Ni2BiBr (P-4m2) by PET-OMat-S (machine-learned potential) -> shear modulus (Hill average) 10.75 GPa, Young's modulus (Hill average) 30.21 GPa, elastic constant C11 69.80 GPa, elastic constant C12 26.83 GPa, elastic constant C13 49.67 GPa, elastic constant C33 133.3 GPa
ordered Ge2.5Si0.5N4 (I-4), +0.5% biaxial strain in the (001) plane by DFT-PBEsol -> mean electron mass 0.25 m_e
AlBP2, two-dimensional (2D) nanosheet by DFT-PBEsol -> ionization energy 5.31 eV
TiCuSn (P6_3mc), +3% shear strain between [1-100] and [11-20] by DFT-PBEsol -> mean distance to the nearest neighbour 2.604 Å, shortest distance from Sn to its first shell of neighbours 2.514 Å, longest distance from Sn to its first shell of neighbours 3.216 Å